When an O atom (of a hydroxyl; neighbours Zn at 2.02 Å (which has 4 O), Zn at 2.03 Å (4 O), Zn at 2.08 Å (4 O); H at 0.997 Å; 1.0 Å from the defect) at interstitial H (charge +1; as a hydroxyl; nearest metals Zn at 2.3 Å, Zn at 2.4 Å, Zn at 2.6 Å, In at 2.8 Å and Zn at 3.0 Å) in amorphous InGaZnO_x (In/Ga/Zn molar ratio 5/1/3) (1 eV broadening, energy scale calibrated to ZnO's measured peak) is calculated with r2SCAN with a full core hole (remark: such values missed their lab check; a learned potential made the glass), the onset of the O K-edge absorption (where the cross-section reaches 0.25 Mb) is 533.97 eV, the centroid of the O K-edge absorption (over 528 to 548 eV) is 539.47 eV, the peak energy of the O K-edge absorption (1st of 2 peaks) is 535.7 eV and the peak energy of the O K-edge absorption (2nd of 2 peaks) is 538.3 eV.
When an O atom (neighbours Ga at 1.84 Å (which has 4 O), Zn at 1.90 Å (4 O), Zn at 1.96 Å (4 O)) in Ga-Zn-O in the amorphous phase (Ga:Zn at. ratio 1:1) (defect-free, quenched sample 5, 1 eV broadening, energy scale calibrated to ZnO's measured peak) is calculated with r2SCAN with a full core hole (remark: such values missed their lab check; a learned potential made the glass), the onset of the O K-edge absorption (where the cross-section reaches 0.25 Mb) is 532.07 eV, the centroid of the O K-edge absorption (over 528 to 548 eV) is 538.59 eV, the peak energy of the O K-edge absorption (1st of 3 peaks) is 535.8 eV, the peak energy of the O K-edge absorption (2nd of 3 peaks) is 537.5 eV and the peak energy of the O K-edge absorption (3rd of 3 peaks) is 547.0 eV.
When an O atom (neighbours Ga at 1.90 Å (which has 5 O), Ga at 1.92 Å (4 O), Zn at 2.08 Å (4 O), Zn at 2.31 Å (4 O)) in amorphous In-Ga-Zn oxide (In:Ga:Zn = 1:2:1) (defect-free, quenched sample 8, rearranged to a lower form, 1 eV broadening, energy scale calibrated to ZnO's measured peak) is calculated with LAK with a full core hole on r2SCAN geometries (remark: such values missed their lab check; a learned potential made the glass), the onset of the O K-edge absorption (where the cross-section reaches 0.25 Mb) is 532.57 eV, the centroid of the O K-edge absorption (over 528 to 548 eV) is 538.23 eV, the peak energy of the O K-edge absorption (1st of 2 peaks) is 534.6 eV and the peak energy of the O K-edge absorption (2nd of 2 peaks) is 537.7 eV.
We ran LAK with a full core hole on r2SCAN geometries on an O atom (neighbours Ga at 1.82 Å (which has 4 O), Ga at 1.86 Å (5 O), Ga at 2.16 Å (5 O)) in amorphous Ga2O3 (defect-free, quenched sample 6, rearranged to a lower form, 1 eV broadening, energy scale calibrated to ZnO's measured peak) (remark: such values missed their lab check; a learned potential made the glass) and found that its onset of the O K-edge absorption (where the cross-section reaches 0.25 Mb) is 532.01 eV, its centroid of the O K-edge absorption (over 528 to 548 eV) is 538.81 eV, its peak energy of the O K-edge absorption (1st of 3 peaks) is 534.4 eV, its peak energy of the O K-edge absorption (2nd of 3 peaks) is 536.1 eV and its peak energy of the O K-edge absorption (3rd of 3 peaks) is 539.5 eV.
We ran LAK with a full core hole on r2SCAN geometries on an O atom (neighbours Ga at 1.84 Å (which has 5 O), Ga at 1.87 Å (5 O), In at 2.09 Å (4 O)) in underdense amorphous InGaZnO₄ of density 4.75 g/cm³ (defect-free, quenched sample 7, 1 eV broadening, energy scale calibrated to ZnO's measured peak) (remark: such values missed their lab check; a learned potential made the glass) and found that its onset of the O K-edge absorption (where the cross-section reaches 0.25 Mb) is 532.17 eV, its centroid of the O K-edge absorption (over 528 to 548 eV) is 539.13 eV, its peak energy of the O K-edge absorption (1st of 3 peaks) is 534.9 eV, its peak energy of the O K-edge absorption (2nd of 3 peaks) is 540.1 eV and its peak energy of the O K-edge absorption (3rd of 3 peaks) is 545.1 eV.
We ran LAK with a full core hole on r2SCAN geometries on the mean spectrum of 8 random O atoms in amorphous InGaZnO_x (In/Ga/Zn molar ratio 5/1/6) (defect-free, quenched sample 7, 1 eV broadening, energy scale calibrated to ZnO's measured peak) (remark: such values missed their lab check; a learned potential made the glass) and found that its onset of the O K-edge absorption (where the cross-section reaches 0.25 Mb) is 531.57 eV, its centroid of the O K-edge absorption (over 528 to 548 eV) is 538.32 eV, its peak energy of the O K-edge absorption (1st of 2 peaks) is 533.7 eV and its peak energy of the O K-edge absorption (2nd of 2 peaks) is 537.9 eV.
When an O atom (of a hydroxyl; neighbours In at 2.10 Å (which has 5 O), In at 2.20 Å (6 O); H at 1.008 Å; 1.01 Å from the defect) at interstitial H (charge +1; as a hydroxyl; nearest metals Zn at 2.5 Å, In at 2.6 Å, In at 2.7 Å, Zn at 2.9 Å and In at 3.1 Å) in amorphous InGaZnO_x (In/Ga/Zn molar ratio 2/1/2) (1 eV broadening, energy scale calibrated to ZnO's measured peak) is calculated with r2SCAN with a full core hole (remark: such values missed their lab check; a learned potential made the glass), the onset of the O K-edge absorption (where the cross-section reaches 0.25 Mb) is 532.47 eV, the centroid of the O K-edge absorption (over 528 to 548 eV) is 539.37 eV, the peak energy of the O K-edge absorption (1st of 2 peaks) is 533.6 eV and the peak energy of the O K-edge absorption (2nd of 2 peaks) is 540.0 eV.
When an O atom (neighbours Zn at 1.89 Å (which has 3 O), Zn at 1.94 Å (3 O), Zn at 1.99 Å (4 O), In at 2.23 Å (6 O); 3.45 Å from the defect) at an O vacancy (charge +2; the missing O was bonded to 4 Zn; nearest metals Zn at 2.1 Å, Zn at 2.5 Å, Zn at 2.6 Å, Zn at 2.7 Å and Zn at 3.7 Å) in In-Zn-O in the amorphous phase (In:Zn at. ratio 1:5) (1 eV broadening, energy scale calibrated to ZnO's measured peak) is calculated with r2SCAN with a full core hole (remark: such values missed their lab check; a learned potential made the glass; includes a lasting rearrangement of the glass), the onset of the O K-edge absorption (where the cross-section reaches 0.25 Mb) is 532.01 eV, the centroid of the O K-edge absorption (over 528 to 548 eV) is 538.70 eV, the peak energy of the O K-edge absorption (1st of 3 peaks) is 534.7 eV, the peak energy of the O K-edge absorption (2nd of 3 peaks) is 537.0 eV and the peak energy of the O K-edge absorption (3rd of 3 peaks) is 540.4 eV.
When an O atom (neighbours Ga at 1.88 Å (which has 4 O), In at 2.18 Å (5 O), In at 2.25 Å (4 O), In at 2.34 Å (5 O); 2.6 Å from the defect) at an O vacancy (charge 0; the missing O was bonded to 3 In; nearest metals In at 1.9 Å, In at 2.0 Å, In at 2.6 Å, Ga at 2.7 Å and Ga at 3.2 Å) in amorphous InGaZnO_x (In/Ga/Zn molar ratio 2/1/3) (1 eV broadening, energy scale calibrated to ZnO's measured peak) is calculated with r2SCAN with half a core hole (remark: such values missed their lab check; a learned potential made the glass), the onset of the O K-edge absorption (where the cross-section reaches 0.25 Mb) is 531.14 eV, the centroid of the O K-edge absorption (over 528 to 548 eV) is 538.40 eV, the peak energy of the O K-edge absorption (1st of 5 peaks) is 532.4 eV, the peak energy of the O K-edge absorption (2nd of 5 peaks) is 533.8 eV, the peak energy of the O K-edge absorption (3rd of 5 peaks) is 536.2 eV and the peak energy of the O K-edge absorption (4th of 5 peaks) is 539.0 eV.
When an O atom (neighbours Zn at 1.93 Å (which has 4 O), Zn at 1.96 Å (5 O), In at 2.01 Å (5 O), Zn at 2.07 Å (5 O)) in In-Zn-O in the amorphous phase (In:Zn at. ratio 2:1) (defect-free, quenched sample 2, 1 eV broadening, energy scale calibrated to ZnO's measured peak) is calculated with r2SCAN with half a core hole (remark: such values missed their lab check; a learned potential made the glass), the onset of the O K-edge absorption (where the cross-section reaches 0.25 Mb) is 531.54 eV, the centroid of the O K-edge absorption (over 528 to 548 eV) is 539.22 eV, the peak energy of the O K-edge absorption (1st of 3 peaks) is 535.0 eV, the peak energy of the O K-edge absorption (2nd of 3 peaks) is 537.6 eV and the peak energy of the O K-edge absorption (3rd of 3 peaks) is 545.7 eV.
We ran LAK with a full core hole on r2SCAN geometries on an O atom (neighbours Ga at 1.86 Å (which has 4 O), Zn at 2.00 Å (4 O), Zn at 2.01 Å (4 O), Zn at 2.16 Å (4 O)) in Ga-Zn-O in the amorphous phase (Ga:Zn at. ratio 1:5) (defect-free, quenched sample 3, 1 eV broadening, energy scale calibrated to ZnO's measured peak) (remark: such values missed their lab check; a learned potential made the glass) and found that its onset of the O K-edge absorption (where the cross-section reaches 0.25 Mb) is 531.98 eV, its centroid of the O K-edge absorption (over 528 to 548 eV) is 538.63 eV, its peak energy of the O K-edge absorption (1st of 3 peaks) is 533.7 eV, its peak energy of the O K-edge absorption (2nd of 3 peaks) is 537.3 eV and its peak energy of the O K-edge absorption (3rd of 3 peaks) is 542.9 eV.
We ran r2SCAN with half a core hole on an O atom (neighbours Zn at 1.89 Å (which has 4 O), Zn at 1.97 Å (4 O), In at 2.35 Å (6 O), In at 2.40 Å (6 O)) in amorphous In-Ga-Zn oxide (In:Ga:Zn = 3:1:2) (defect-free, quenched sample 7, 1 eV broadening, energy scale calibrated to ZnO's measured peak) (remark: such values missed their lab check; a learned potential made the glass) and found that its onset of the O K-edge absorption (where the cross-section reaches 0.25 Mb) is 531.16 eV, its centroid of the O K-edge absorption (over 528 to 548 eV) is 538.41 eV, its peak energy of the O K-edge absorption (1st of 3 peaks) is 533.5 eV, its peak energy of the O K-edge absorption (2nd of 3 peaks) is 538.0 eV and its peak energy of the O K-edge absorption (3rd of 3 peaks) is 543.5 eV.
We ran r2SCAN with a full core hole on an O atom (neighbours Ga at 1.86 Å (which has 4 O), Ga at 2.03 Å (5 O), Ga at 2.13 Å (5 O), Ga at 2.17 Å (5 O)) in In-Ga-O in the amorphous phase (In:Ga at. ratio 1:5) (defect-free, quenched sample 1, 1 eV broadening, energy scale calibrated to ZnO's measured peak) (remark: such values missed their lab check; a learned potential made the glass) and found that its onset of the O K-edge absorption (where the cross-section reaches 0.25 Mb) is 532.81 eV, its centroid of the O K-edge absorption (over 528 to 548 eV) is 538.72 eV, its peak energy of the O K-edge absorption (1st of 4 peaks) is 534.5 eV, its peak energy of the O K-edge absorption (2nd of 4 peaks) is 538.3 eV, its peak energy of the O K-edge absorption (3rd of 4 peaks) is 540.8 eV and its peak energy of the O K-edge absorption (4th of 4 peaks) is 546.0 eV.
We ran r2SCAN with half a core hole on an O atom (neighbours In at 2.04 Å (which has 6 O), In at 2.05 Å (5 O), In at 2.11 Å (6 O)) in amorphous InGaZnO_x (In/Ga/Zn molar ratio 10/1/1) (defect-free, quenched sample 5, 1 eV broadening, energy scale calibrated to ZnO's measured peak) (remark: such values missed their lab check; a learned potential made the glass) and found that its onset of the O K-edge absorption (where the cross-section reaches 0.25 Mb) is 531.27 eV, its centroid of the O K-edge absorption (over 528 to 548 eV) is 538.61 eV, its peak energy of the O K-edge absorption (1st of 2 peaks) is 533.6 eV and its peak energy of the O K-edge absorption (2nd of 2 peaks) is 539.9 eV.
When an O atom (neighbours Zn at 1.86 Å (which has 3 O), Ga at 1.87 Å (4 O), Ga at 1.89 Å (4 O); 3.33 Å from the defect) at an O vacancy (charge +2; the missing O was bonded to 2 In and 1 Ga; nearest metals In at 2.3 Å, In at 2.3 Å, Ga at 3.2 Å, Ga at 3.3 Å and Ga at 3.3 Å) in amorphous In-Ga-Zn oxide (In:Ga:Zn = 1:1:2) (1 eV broadening, energy scale calibrated to ZnO's measured peak) is calculated with r2SCAN with half a core hole (remark: such values missed their lab check; a learned potential made the glass; includes a lasting rearrangement of the glass), the onset of the O K-edge absorption (where the cross-section reaches 0.25 Mb) is 532.31 eV, the centroid of the O K-edge absorption (over 528 to 548 eV) is 539.20 eV, the peak energy of the O K-edge absorption (1st of 3 peaks) is 535.9 eV, the peak energy of the O K-edge absorption (2nd of 3 peaks) is 537.6 eV and the peak energy of the O K-edge absorption (3rd of 3 peaks) is 542.4 eV.
When an O atom (neighbours Ga at 1.93 Å (which has 5 O), Zn at 1.98 Å (4 O), Ga at 1.98 Å (5 O), Ga at 2.05 Å (5 O)) in amorphous InGaZnO_x (In/Ga/Zn molar ratio 1/4/1) (defect-free, quenched sample 7, 1 eV broadening, energy scale calibrated to ZnO's measured peak) is calculated with r2SCAN with a full core hole (remark: such values missed their lab check; a learned potential made the glass), the onset of the O K-edge absorption (where the cross-section reaches 0.25 Mb) is 532.96 eV, the centroid of the O K-edge absorption (over 528 to 548 eV) is 538.97 eV, the peak energy of the O K-edge absorption (1st of 2 peaks) is 534.7 eV and the peak energy of the O K-edge absorption (2nd of 2 peaks) is 540.1 eV.
We ran r2SCAN with a full core hole on an O atom (of a hydroxyl; neighbours Ga at 1.90 Å (which has 5 O), In at 2.09 Å (6 O); H at 0.983 Å; 0.98 Å from the defect) at interstitial H (charge +1; as a hydroxyl; nearest metals Ga at 2.5 Å, Ga at 2.6 Å, Ga at 2.6 Å, Zn at 2.7 Å and In at 2.8 Å) in amorphous In-Ga-Zn oxide (In:Ga:Zn = 2:3:1) (1 eV broadening, energy scale calibrated to ZnO's measured peak) (remark: such values missed their lab check; a learned potential made the glass) and found that its onset of the O K-edge absorption (where the cross-section reaches 0.25 Mb) is 533.65 eV, its centroid of the O K-edge absorption (over 528 to 548 eV) is 539.94 eV, its peak energy of the O K-edge absorption (1st of 2 peaks) is 535.1 eV and its peak energy of the O K-edge absorption (2nd of 2 peaks) is 538.3 eV.
We ran r2SCAN with a full core hole on an O atom (neighbours Ga at 1.82 Å (which has 4 O), Ga at 2.01 Å (5 O), In at 2.16 Å (6 O), In at 2.20 Å (7 O)) in In-Ga-O in the amorphous phase (In:Ga at. ratio 1:1) (defect-free, quenched sample 8, 1 eV broadening, energy scale calibrated to ZnO's measured peak) (remark: such values missed their lab check; a learned potential made the glass) and found that its onset of the O K-edge absorption (where the cross-section reaches 0.25 Mb) is 532.69 eV, its centroid of the O K-edge absorption (over 528 to 548 eV) is 538.96 eV, its peak energy of the O K-edge absorption (1st of 2 peaks) is 534.4 eV and its peak energy of the O K-edge absorption (2nd of 2 peaks) is 538.3 eV.
We ran r2SCAN with half a core hole on an O atom (neighbours Ga at 1.89 Å (which has 4 O), Ga at 1.92 Å (4 O), Ga at 1.94 Å (4 O); 2.19 Å from the defect) at an O vacancy (charge +2; the missing O was bonded to 3 Ga; nearest metals Ga at 1.7 Å, Ga at 1.9 Å, Ga at 2.5 Å, Ga at 3.3 Å and Zn at 3.3 Å) in Ga-Zn-O in the amorphous phase (Ga:Zn at. ratio 2:1) (1 eV broadening, energy scale calibrated to ZnO's measured peak) (remark: such values missed their lab check; a learned potential made the glass; includes a lasting rearrangement of the glass) and found that its onset of the O K-edge absorption (where the cross-section reaches 0.25 Mb) is 532.58 eV, its centroid of the O K-edge absorption (over 528 to 548 eV) is 539.08 eV, its peak energy of the O K-edge absorption (1st of 3 peaks) is 534.6 eV, its peak energy of the O K-edge absorption (2nd of 3 peaks) is 540.2 eV and its peak energy of the O K-edge absorption (3rd of 3 peaks) is 543.0 eV.
When the O atom (of those within 4 Å) whose 1s level changes most at an O vacancy (charge +2) in amorphous InGaZnO_x (In/Ga/Zn molar ratio 4/2/3) is calculated with r2SCAN with a full core hole (remark: such values missed their lab check; a learned potential made the glass; some sites aren't minima in HSE06; some sites include a lasting rearrangement of the glass), the onset of the O K-edge absorption (where the cross-section reaches 0.25 Mb, with 1 eV broadening, calibrated to ZnO's measured peak, mean over the 3 sites where it's bonded to 3 In and 1 Zn) is 530.93 eV, the centroid of the O K-edge absorption (over 528 to 548 eV, with 1 eV broadening, calibrated to ZnO's measured peak, mean over 24 sites) is 538.41 eV, the centroid of the O K-edge absorption (over 528 to 548 eV, with 1 eV broadening, calibrated to ZnO's measured peak, lowest of 24 sites) is 537.91 eV, the centroid of the O K-edge absorption (over 528 to 548 eV, with 1 eV broadening, calibrated to ZnO's measured peak, highest of 24 sites) is 539.00 eV, the scatter (1σ) of the centroid of the O K-edge absorption (over 24 sites) is 0.28 eV and the centroid of the O K-edge absorption (over 528 to 548 eV, with 1 eV broadening, calibrated to ZnO's measured peak, mean over the 5 sites where it's bonded to 2 In, 1 Ga and 1 Zn) is 538.53 eV.
When an O atom (neighbours Zn at 1.94 Å (which has 3 O), Ga at 1.94 Å (4 O), Ga at 1.97 Å (4 O), Zn at 2.37 Å (4 O); 2.0 Å from the defect) at an O vacancy (charge +2; the missing O was bonded to 2 Ga and 1 Zn; nearest metals Ga at 1.6 Å, Ga at 2.0 Å, Zn at 2.4 Å, Ga at 3.3 Å and Zn at 3.3 Å) in amorphous InGaZnO_x (In/Ga/Zn molar ratio 1/3/6) (1 eV broadening, energy scale calibrated to ZnO's measured peak) is calculated with r2SCAN with a full core hole (remark: such values missed their lab check; a learned potential made the glass; includes a lasting rearrangement of the glass), the onset of the O K-edge absorption (where the cross-section reaches 0.25 Mb) is 532.45 eV, the centroid of the O K-edge absorption (over 528 to 548 eV) is 538.13 eV, the peak energy of the O K-edge absorption (1st of 2 peaks) is 534.0 eV and the peak energy of the O K-edge absorption (2nd of 2 peaks) is 537.4 eV.
We ran LAK with a full core hole on r2SCAN geometries on an O atom (of a hydroxyl; neighbours Zn at 2.10 Å (which has 4 O), In at 2.21 Å (5 O), In at 2.28 Å (5 O); H at 1.007 Å; 1.01 Å from the defect) at interstitial H (charge +1; as a hydroxyl; nearest metals Ga at 2.5 Å, Zn at 2.6 Å, In at 2.7 Å, Zn at 2.8 Å and In at 3.0 Å) in amorphous InGaZnO_x (In/Ga/Zn molar ratio 2/1/1) (1 eV broadening, energy scale calibrated to ZnO's measured peak) (remark: such values missed their lab check; a learned potential made the glass; includes a lasting rearrangement of the glass) and found that its onset of the O K-edge absorption (where the cross-section reaches 0.25 Mb) is 532.86 eV, its centroid of the O K-edge absorption (over 528 to 548 eV) is 539.58 eV, its peak energy of the O K-edge absorption (1st of 3 peaks) is 534.2 eV, its peak energy of the O K-edge absorption (2nd of 3 peaks) is 539.9 eV and its peak energy of the O K-edge absorption (3rd of 3 peaks) is 545.9 eV.
When an O atom (of a hydroxyl; neighbours Ga at 1.88 Å (which has 4 O), Zn at 2.07 Å (5 O); H at 0.969 Å; 0.97 Å from the defect) at interstitial H (charge +1; as a hydroxyl; nearest metals Ga at 2.4 Å, Zn at 2.5 Å, Ga at 2.8 Å, Zn at 2.9 Å and Ga at 3.1 Å) in amorphous InGaZnO_x (In/Ga/Zn molar ratio 3/2/1) (1 eV broadening, energy scale calibrated to ZnO's measured peak) is calculated with r2SCAN with half a core hole (remark: such values missed their lab check; a learned potential made the glass), the onset of the O K-edge absorption (where the cross-section reaches 0.25 Mb) is 534.37 eV, the centroid of the O K-edge absorption (over 528 to 548 eV) is 540.01 eV and the peak energy of the O K-edge absorption (the only peak) is 538.4 eV.
We ran r2SCAN with half a core hole on an O atom (neighbours In at 2.07 Å (which has 6 O), In at 2.09 Å (6 O), In at 2.19 Å (6 O)) in In-Ga-O in the amorphous phase (In:Ga at. ratio 3:1) (defect-free, quenched sample 8, 1 eV broadening, energy scale calibrated to ZnO's measured peak) (remark: such values missed their lab check; a learned potential made the glass) and found that its onset of the O K-edge absorption (where the cross-section reaches 0.25 Mb) is 530.73 eV, its centroid of the O K-edge absorption (over 528 to 548 eV) is 538.43 eV, its peak energy of the O K-edge absorption (1st of 4 peaks) is 533.1 eV, its peak energy of the O K-edge absorption (2nd of 4 peaks) is 538.2 eV, its peak energy of the O K-edge absorption (3rd of 4 peaks) is 544.3 eV and its peak energy of the O K-edge absorption (4th of 4 peaks) is 546.0 eV.